Simulation summary

According to r²SCAN, the (001) facet of aluminum vanadium oxide AlV2O4 [I41/amd, #141] (terminated by half a layer of V2O4 over Al) has a shift of the outer O atoms toward the vacuum, relative to the slab midplane of 0.20 Å and a shift of the outer V atoms toward the vacuum, relative to the slab midplane of -0.55 Å. At the r²SCAN level, the (100) surface of Ag2MgGeO4 [I-4] (ending in O over O and Ag2MgGe) shows a shift of the outer O atoms toward the vacuum, relative to the slab midplane of -0.37 Å. At the r2SCAN+rVV10 level, the (010) surface of TeO2 [C2/c] (ending in Te over 2 O) shows a shift of the outer Te atoms toward the vacuum, relative to the slab midplane of 0.00 Å. According to r²SCAN, the (01-12) facet of strontium lanthanum rhodium oxide Sr3LaRhO6 [R-3c, #167] (terminated by half a layer of SrLa over O) (remark: The ionisation energy lies outside the usual range, so it may be wrong) has a shift of the outer Sr atoms toward the vacuum, relative to the slab midplane of -0.20 Å and a shift of the outer La atoms toward the vacuum, relative to the slab midplane of 0.02 Å. At the r²SCAN level, the intermetallic Ca6Cu2Sn7 (201) surface [C2/m, #12] (terminated by half a layer of Sn over Ca) shows a shift of the outer Sn atoms toward the vacuum, relative to the slab midplane of -0.23 Å. According to r²SCAN, the (010) facet of calcium aluminum oxide CaAl2O4 [P21/m, #11] (terminated by CaAl2O4 over CaAl2O4) has a shift of the outer Ca atoms toward the vacuum, relative to the slab midplane of 0.04 Å and a shift of the outer O atoms toward the vacuum, relative to the slab midplane of 0.03 Å. At the r2SCAN+rVV10 level, the (010) surface of RbFeS2 [Immm] (ending in S over Rb2Fe2S2) shows a shift of the outer S atoms toward the vacuum, relative to the slab midplane of -0.09 Å. According to r2SCAN+U, the (001) surface of NiSeO3 [Pnma] (ending in O over 2 O) has a shift of the outer O atoms toward the vacuum, relative to the slab midplane of -0.13 Å. At the r²SCAN level, the (0001) facet of strontium palladium germanide Sr2Pd3Ge [R-3m, #166] (terminated by half a layer of Ge over Sr) shows a shift of the outer Ge atoms toward the vacuum, relative to the slab midplane of -0.40 Å. At the r²SCAN level, the (021) surface of ZrSi2 [Cmcm] (ending in Si over Si and Zr) shows a shift of the outer Si atoms toward the vacuum, relative to the slab midplane of 0.01 Å. At the r2SCAN+rVV10 level, the (100) surface of Hg2CdS3 [Cmc21] (ending in HgS over CdS) shows a shift of the outer S atoms toward the vacuum, relative to the slab midplane of 0.02 Å and a shift of the outer Hg atoms toward the vacuum, relative to the slab midplane of -0.29 Å. According to r²SCAN, the Heusler MgNi2In (110) surface (terminated by MgNi2In over MgNi2In) has a shift of the outer Mg atoms toward the vacuum, relative to the slab midplane of 0.14 Å, a shift of the outer Ni atoms toward the vacuum, relative to the slab midplane of -0.22 Å and a shift of the outer In atoms toward the vacuum, relative to the slab midplane of 0.21 Å. At the r²SCAN level, the Ag2CdSiS4 (120) surface [Pmn21, #31] (terminated by Ag over S, Cd (out of CdS), S (out of CdS) and S) shows a shift of the outer Ag atoms toward the vacuum, relative to the slab midplane of -0.49 Å. At the r²SCAN level, the (110) surface of chalcopyrite MgSiP2 [I-42d] (ending in P over MgSi) shows a shift of the outer P atoms toward the vacuum, relative to the slab midplane of 0.23 Å. According to r²SCAN, the (1-10) surface of Cs4B9S9 [P-1] (ending in S over Cs) has a shift of the outer S atoms toward the vacuum, relative to the slab midplane of -0.08 Å. At the r²SCAN level, the (110) surface of FeIr4 [I4/m] (ending in half a plane of Fe over Ir) shows a shift of the outer Fe atoms toward the vacuum, relative to the slab midplane of -0.23 Å.